We ran r2SCAN+rVV10 on a free-standing (110) film of 8 cation layers cut from monoclinic (P21/c) HfO2 (with 3 HCl taken up on each face per 38 Å² cell) (remark: not checked against measurements; some molecules are loosely bound and turn easily; sensitive to the arrangement of H) and found that its layer-averaged cation Bader charge (cation layer 1, numbered from the side with the higher vacuum level) is 2.61 e, its layer-averaged cation Bader charge (cation layer 2, numbered from the side with the higher vacuum level) is 2.64 e, its layer-averaged cation Bader charge (cation layer 3, numbered from the side with the higher vacuum level) is 2.66 e, its layer-averaged cation Bader charge (cation layer 4, numbered from the side with the higher vacuum level) is 2.66 e, its layer-averaged cation Bader charge (cation layer 5, numbered from the side with the higher vacuum level) is 2.65 e and its layer-averaged cation Bader charge (cation layer 6, numbered from the side with the higher vacuum level) is 2.66 e.

When the gold–bismuth neutral-atom pair in isolation (lowest electronic state found, head-on collision, by centre-of-mass energy) is calculated with scalar-relativistic ωB97M-V (remark: not checked against measurements; lacks spin-orbit coupling, which matters here), the r_min at 1 eV is 2.082 Å, the r_min at 3 eV is 1.989 Å, the r_min at 10 eV is 1.813 Å, the r_min at 30 eV is 1.596 Å and the r_min at 100 eV is 1.328 Å.

When an In atom (bonded to 6 O at 2.10 to 2.29 Å) in amorphous In-Ga-Zn-O (In:Ga:Zn = 2:1:2) (defect-free, quenched sample 4) is calculated with HSE06 on r2SCAN geometries (remark: such values missed their lab check, which had only other elements; a learned potential made the glass), the ¹¹⁵In quadrupolar coupling constant C_Q is -119 MHz.

When the reaction in which H₂PO₄⁻ helps water split the Si–N bond of the silicon nitride model fragment Si(NHSiH₃)₂F-NHSiH₃ in an aqueous medium (3 further explicit waters, etchant at 1 mol/L, associative path) is calculated with PBE0-D3(BJ)/SMD//B3LYP-D4 (remark: this method missed its lab check; the change with temperature is unreliable; ωB97M-V's Si-N barriers are far below those from measured etch rates), the log10 k (Eyring, per bond, k in s⁻¹, 80 °C, 1 M etchant) is 4.9 and the log10 k (Eyring, per bond, k in s⁻¹, 160 °C, 1 M etchant) is 4.5.

We ran harmonic transition-state theory on r2SCAN+rVV10//rev-vdW-DF2 on the reaction O2* → 2 O* on Ru(0001) precovered with 1.3 (Cp) per nm² (1.59 nm² cell) (remark: the same calculation in rev-vdW-DF2 missed its lab check on clean surfaces' barriers) and found that its log10 of the reverse rate constant in s⁻¹ at 300 °C, per site at unit coverages is -21.4.

We ran transition-state theory on rev-vdW-DF2//r2SCAN+rVV10 on the reaction [S]* + Ta(NMe2)5 → NMe2* + [S]Ta(NMe2)4 (Ta(NMe2)5 = pentakis(dimethylamido)tantalum) at a full inhibitor layer of butanethiol (bound by BuSH → C4H9* + S* + ½ H2; 2.7 per nm²) on bare W(110) (1.48 nm² cell, gas at 10 Pa) (remark: not checked against measurements; with estimated vibrations) and found that its log10(k/s⁻¹) from the adsorbed state at 250 °C is -15.5.

When an isolated Ca atom dissolved in sp²-bonded a-BN (charge 0, mean over cells' lowest sites) is calculated with r²SCAN (remark: the glass is a bond-switching model; the guest binds to a flaw of the glass in some cells), the net Bader charge of Ca is 1.57 e and the total magnetic moment is 0 μB.

We ran rev-vdW-DF2 on Ru/Si-terminated CsCl-structured RuSi(110) with adsorbed cyclo[CH₂CH₂CH₂CHCHCH] and found that its nearest surface Ru distance from adsorbate C is 2.24 Å and its largest C-C bond length inside the adsorbate is 1.53 Å.

We ran r2SCAN+rVV10 on the clean (100) surface of MgO following HBr adsorption to a coverage of 11.4 molecules/nm² (1.41 nm² cell) (remark: a rebuilt layer, which a real surface needn't reach) and found that its mean net atomic charge (Bader) of added Br with 2 Mg neighbours is -0.82 e and its mean Br-Mg bond length for added Br bonded to 2 Mg is 2.610 Å.

When interfacial Cl at coincident Mo(001)/TiN(001) (one solute atom per 0.79 nm², matched at 8:9 surface cells, rotated by 45°, TiN strained by -0.7% and -0.7%) is calculated with GGA-PBEsol (remark: the same calculation in r2SCAN missed its lab check; an idealized interface, with no sites tried inside the TiN), the Rice-Wang embrittlement energy per solute atom, signed negative for embrittlers and positive for cohesion enhancers, solute ending up on the Mo fracture surface is -3.36 eV.

When the intermediate in the aqueous cleavage of the In-N bond of In(OH)2(H2O)-NHIn(OH)2(H2O) (a cluster model of InN) by HCl (3 further explicit waters, etchant at 1 mol/L, its parts already together, a path on which the metal first binds the new group; at this point: with the bond whole and a new group other than water on the metal) is calculated with ωB97M-V/SMD//B3LYP-D4, the WBI(In–N_leaving) is 0.45, the IAO-derived charge of the indium center is 1.44 e, the intrinsic atomic orbital (IAO) charge of the departing nitrogen is -1.01 e and the Wiberg bond index of the newly formed In–Cl bond is 0.60.

We ran r2SCAN ΔSCF on Ga_{Ge} in tetragonal germania (charge -1, atom: Ge with 6 O at 1.85 to 1.92 Å, 2.9 Å from the defect) (remark: such values missed their lab check) and found that its ΔEB(Ge 2p) relative to the perfect crystal is -0.46 eV, its initial-state term of ΔEB(Ge 2p) (defective minus perfect crystal) is -0.47 eV and its screening contribution to the Ge 2p binding-energy shift with respect to the pristine crystal is 0.01 eV.

When F_{Si} in diamond cubic silicon (neutral, 1 unpaired electron, F relaxed off the site, like an interstitial beside a vacancy, 1e20 defects/cm³) is calculated with r2SCAN + T-matrix and Boltzmann transport (remark: this method missed its lab check; leaves out scattering by the defect's spin or reorientation; rough, as its spin state depends on the k-points; rough, as an atom is too loosely held to be harmonic), the lattice thermal conductivity (T = 300 K, boundary mean free path Λb = 20 nm) is 11.6 W m⁻¹ K⁻¹, the lattice thermal conductivity (T = 300 K, boundary mean free path Λb = 100 nm) is 18.8 W m⁻¹ K⁻¹ and the lattice thermal conductivity (T = 300 K, boundary mean free path Λb = 1000 nm) is 25.1 W m⁻¹ K⁻¹.

When Sn_Ga-H complex near the a-Al₂O₃/a-InGa₃Zn₂O₈ interface (0.7 Å into the amorphous InGa3Zn2O8 from interface 1) is calculated with HISS (remark: one site in one model; an unsure charge correction; not checked against measurements), the hydrogen binding energy (positive when bound, relative to the free atom) for EF at the top of the valence band of amorphous InGa₃Zn₂O₈ is 6.37 eV and the hydrogen binding energy (positive when bound, relative to the free atom) for a midgap Fermi level in amorphous InGa₃Zn₂O₈ is 4.46 eV.

When an O atom (bonded to 2 Ga and 2 Zn at 1.93 to 2.06 Å) in amorphous InGaZnO₄ generated with a cooling rate of 3 K/ps (defect-free, quenched sample 4) is calculated with r2SCAN with semicore states (remark: such values missed their lab check; a learned potential made the glass), the nuclear quadrupole coupling constant C_Q of ¹⁷O is 3.12 MHz.

We ran HSE06 (partly with r2SCAN force constants) + T-matrix and Boltzmann transport on Ti_{Sn} in rutile tin dioxide (neutral, 1e20 defects/cm³, averaged over directions) (remark: the same calculation in r2SCAN missed its lab check) and found that its reduction in lattice thermal conductivity at 300 K is 9.9 % and its excess thermal resistivity at 300 K is 2.3 m K/kW.

We ran r2SCAN+rVV10 on an unsupported 8-cation-layer (001) slab cleaved from ferroelectric o-Hf₀.₅Zr₀.₅O₂ (Pca21) (polar axis c, Hf and Zr in alternate planes, with 2 H2O taken up on each face and 1 × (H⁺ taken off on the positive face and H⁺ added on the negative face) per 26 Å² cell) (remark: not checked against measurements) and found that its surface energy (mean of both faces, relative to the crystal and free H2O at 0 K) is -0.19 J m⁻², its energy measured from the monoclinic (P21/c) bulk and a reservoir of free H₂O at 0 K is -0.1 meV per cation and its ΔE_bulk of the parent phase relative to the m-phase (P21/c) is 39.3 meV per cation.

We ran harmonic transition-state theory on RPBE//rev-vdW-DF2 on Ir(acac)3(ad) → Ir(acac)2(ad) + acac(ad) at the iridium (211) surface (acac: acetylacetonate) (remark: DFT didn't follow the whole path) and found that its log10 of the forward rate constant in s⁻¹ at 200 °C is -2.0, its log10 of the forward rate constant in s⁻¹ at 300 °C is 0.7, its log10 of the forward rate constant in s⁻¹ at 400 °C is 2.7, its log10 of the reverse rate constant in s⁻¹ at 300 °C, per site at unit coverages is -22.7 and its log10 γ at 300 °C, γ = reaction probability per gas-surface collision is -17.9.

When the reaction NiO(dmap)* → NiO* + dmap* on Ni(111) (dmap: 1-dimethylamino-2-propoxide) is calculated with optB88-vdW//rev-vdW-DF2 (remark: this method puts whole depositions too far uphill), the ΔE_rxn (species adsorbed separately) is 0.66 eV.

When oxygen interstitial (O_i) in a-In-Ga-Zn-O with In:Ga:Zn = 1:3:6 (at a site where it rests at charge 0 as a peroxide ion, with O bonded to Ga at 1.92 Å, Zn at 2.02 Å, and O bonded to Zn at 2.05 Å, Zn at 2.06 Å, In at 2.65 Å) is calculated with DD-PBE0 (remark: a learned potential made the glass; not checked against measurements, and a related check on crystals missed; a single hole may be bound too weakly; one site in one model), the U_eff is -0.93 eV.

We ran LAK on r2SCAN geometries on an O atom (bonded to 2 In and 2 Zn; 3.32 Å from the defect) at an O vacancy (charge +2; the missing O was bonded to 4 In; nearest metals In at 2.3 Å, In at 2.4 Å, In at 2.5 Å, In at 2.6 Å and In at 3.6 Å) in amorphous In-Ga-Zn-O (In:Ga:Zn = 3:1:1) (remark: such values missed their lab check; a learned potential made the glass) and found that its nuclear quadrupole coupling constant C_Q of ¹⁷O is -3.29 MHz.

We ran PBE0-D3(BJ)//ωB97X-D3(BJ) on the gas-phase abstraction Co(tmeda)Cl2 + H → Co(tmeda)Cl + HCl (tmeda: tetramethylethylenediamine) (remark: the same calculation in ωB97M-V missed its lab check on activation energies; the saddle lies below the separated products) and found that its TS enthalpy relative to isolated reactants (triplet surface, T = 298 K) is -50.3 kJ mol⁻¹.

When V_{In} in bixbyite indium(III) oxide (on the In site with 6 O neighbours at a mean 2.19 Å, net spin 3 μB at charge +2 and 2 μB at charge +1) is calculated with HISS (remark: the same atoms are lower as another defect; the spin is unsure; such values missed their lab check), the vertical emission energy for radiative electron capture at charge state +2 is 1.18 eV.

We ran ωB97M-V/SMD//B3LYP-D4 on the second transition state in the aqueous cleavage of the Si-Ge bond of Si(GeH3)(OH)2-GeH3 (a cluster model of SiGe) by acid hydrolysis with H3O⁺ (3 further explicit waters, etchant at 1 mol/L, direct path with no adduct; at this point: 2 H transfers) and found that its IAO-derived charge of the silicon center is 1.57 e and its intrinsic atomic orbital (IAO) charge of the departing germanium is -0.18 e.